First-principles data

Calculations on the band of the antisymmetric C-H stretch of CH3 bonded to N (the 3rd highest in wavenumber of 3 such; 2 modes per cell) at the reacting site after the step Ti(NMe2)4 → Ti(NMe2)3* + NMe2* on bare Ir(111) (1.0 nm² cell) with rev-vdW-DF2 (remark: such values missed their lab check in r2SCAN+rVV10; the product may have lower forms) yield a harmonic wavenumber (intensity-weighted mean) of 2870 cm-1. With HSE06, we obtain for ruthenium at the titanium position (Ru_Ti) in rutile TiO2 (P42/mnm, #136) (charge +1, spin 3/2, about D2h symmetry, nucleus: O with 1 Ru at 1.96 Å and 2 Ti at 1.99 Å, 1.96 Å from the atom with the most spin, mean of 2 alike) an isotropic ¹⁷O hyperfine coupling a of -0.46 MHz, an axial ¹⁷O hyperfine coupling b (A∥ = a + 2b) of 2.76 MHz, a quadrupole coupling eQVzz/h of ¹⁷O of -4.43 MHz, a field-gradient asymmetry η of 0.46, a net spin on the atom (in its Voronoi cell) of 0.083 electrons and a net p spin on the atom (in its PAW sphere) of 0.056 electrons. With r2SCAN with HSE06 band edges, we obtain for an interstitial silicon atom (Si_i) in Al7BN8 (Cm, #8) (ordered alloy) (remark: a lower state may be missing; the host's gap may be too narrow; not converged with the cell's size) a transition level above valence band (+2/+1) of 3.20 eV, a transition level below conduction band (+2/+1) of 1.88 eV, a transition level above valence band (+1/0) of 3.61 eV and a transition level below conduction band (+1/0) of 1.47 eV. Calculations on the band of the Ge-H stretch of GeH bonded to three Si (one mode per cell) at the reacting site after the step SnH4(g) → SnH3* + H* (at neighbouring atoms of two dimers in one row (bare Ge and bare Ge)) on clean Si(001)-2×1 (2.4 nm² cell) with r2SCAN+rVV10 (remark: the product may have lower forms) yield a mean length of the stretching bonds of 1.542 Å and a Cartesian force constant between the bond's two atoms (along the bond) of 14.8 eV/Å².